Computed values

With r2SCAN+rVV10//rev-vdW-DF2, we obtain for the elementary step HCO* → CO* + H* on Si-terminated MoSi2(10-11) (hexagonal phase) (remark: not checked against measurements) an energy of reaction with all species adsorbed separately of -0.06 eV. With rev-vdW-DF2, we obtain for SiF3I adsorbed on Si-terminated CoSi2(111) (remark: this method missed its lab check) a ΔE_ads (negative for stable adsorption) of -0.33 eV and a formation energy referenced to gas-phase HF, SiH4, HI and H2 of -4.75 eV. Calculations on a wurtzite-type Al0.67Sc0.33N(0001) capacitor with Ta-terminated TaN(111) electrodes at zero bias (8 cation planes thick, ordered alloy with zigzag chains of the rarer cation, rock-salt TaN strained to fit the film, abrupt single-domain model, planes counted from the interface that the polarization points away from) with r2SCAN+rVV10 (remark: not checked against measurements; the electrode is strained by up to 5.4%) yield an average atoms-in-molecules (AIM) charge per cation in cation layer 1 of 2.19 e, an average atoms-in-molecules (AIM) charge per cation in cation layer 2 of 2.23 e, an average atoms-in-molecules (AIM) charge per cation in cation layer 3 of 2.23 e, an average atoms-in-molecules (AIM) charge per cation in cation layer 4 of 2.23 e, an average atoms-in-molecules (AIM) charge per cation in cation layer 5 of 2.23 e and an average atoms-in-molecules (AIM) charge per cation in cation layer 6 of 2.23 e. With ωB97M-V/SMD//B3LYP-D4 with 12 explicit outer waters, we obtain for [NbO(C2H3O2)(OH)3(H2O)]- (solvent: water) (octahedral, singlet, ligand bound by 1 carboxyl O; ligand, in any protonation state: acetate) a Σq_IAO(outer H2O) of -0.26 e. With r2SCAN+rVV10 on rev-vdW-DF2 geometries, we obtain for an ordered monolayer of the thiol C11H24OS (R-SH → RS* + ½ H2, R = 11-hydroxyundecyl) on adsorbate-free Cu(100) surface (3.94 molecules per nm², 1 per cell) (remark: not checked against measurements) a work function of the surface without the monolayer of 4.69 eV. Calculations on the gas-phase reaction Nb(OEt)5 → Nb(OH)(OEt)4 + C2H4 with ωB97M-V//PBE0-D3(BJ) (remark: not checked against measurements) yield a ΔrH(298 K) of 61.7 kJ/mol, a ΔG (298 K, 1 bar) of 12 kJ/mol, a ΔG (500 K, 1 bar) of -23 kJ/mol and a ΔG (700 K, 1 bar) of -59 kJ/mol. With r2SCAN+rVV10, we obtain for a free-standing (111) film of 5 cation layers cut from cubic (Fm-3m) ZrO2 (with 4 H2O taken up on each face per 45 Å² cell) (remark: not checked against measurements; the film left that phase as it relaxed, and what it became depends on the search) a mean bond length in cation plane 1 from each surface, averaged over both sides of 2.128 angstrom, a mean bond length in cation plane 2 from each surface, averaged over both sides of 2.145 angstrom and a mean bond length in cation plane 3 from each surface, averaged over both sides of 2.146 angstrom. With r2SCAN, we obtain for H interstitial in amorphous InGaZnO4 (168-atom sample no. 8, Fermi level at the conduction band minimum, against ½H2) (remark: a learned potential made the glass; not checked against measurements; the trap may ionise in a larger cell) a defect formation energy at the lowest-energy site (q = -1, OH beside two trapped electrons) of 0.43 eV. Calculations on an In atom (with a share of the trapped electrons; neighbours O at 2.11, 2.22, 2.22, 2.37 and 2.39 Å; nearest metal Ga at 2.77 Å; 1.86 Å from the defect) at an O vacancy holding one H (charge -1; as H on metal; the missing O was bonded to 1 In and 2 Ga; nearest metals Ga at 1.4 Å, In at 1.9 Å, Ga at 2.1 Å, In at 3.4 Å and Ga at 3.5 Å) in amorphous InGaZnO_x (In/Ga/Zn molar ratio 1/4/1) with r2SCAN (remark: not checked against measurements; a learned potential made the glass; metals trap two of the electrons, and in HSE06 such forms are almost never as stable as charge +1; without the cell's charged background, about 0.2 eV higher per unit of positive charge; with the core hole its sign may differ) yield an initial-state ΔBE(In 1s) vs. the In mean in the defect-free film of -0.27 eV and an initial-state In 1s core-level binding energy shift relative to the same atom in the defect-free structure of 0.04 eV. With PBEsol + Boltzmann transport with a constant mean free path, we obtain for tetragonal LaCu2Ge2 [#139] (r2SCAN structure) (remark: the same calculation in r2SCAN missed its lab check) a weak-field ordinary Hall coefficient at 295 K with the magnetic field along the a axis of 4.46 ×10⁻¹⁰ m³/C, an ordinary weak-field Hall coefficient at 295 K with the field along the c axis (negative for electron-like carriers) of 1.40 ×10⁻¹⁰ m³/C and an ordinary R_H at 295 K (low-field limit, directional average, negative if electron-like) of 3.44 ×10⁻¹⁰ m³/C. With r2SCAN+rVV10, we obtain for wurtzite AlN with B on 8.33% of the cation sites, with the dopants confined to every second basal plane (stress-free, Al44B4N48 cell) (remark: not checked against measurements) a lattice parameter a of 3.063 angstrom and a c-axis lattice parameter of 4.904 angstrom. With r2SCAN, we obtain for Si3Ge:N (P-4m2, 4.17% of Si sites, [N] = 1.5×10²¹ cm⁻³) (ordered alloy, periodic array of neutral dopants, site beside 4 Si, at the undoped r2SCAN lattice, a competing form, site symmetry -42m) (remark: not checked against measurements) an energy relative to the preferred form with site symmetry m of 0.25 eV, a mean nearest-neighbour distance of nitrogen of 2.045 angstrom and a displacement of the N atom from its ideal lattice site of 0.00 angstrom.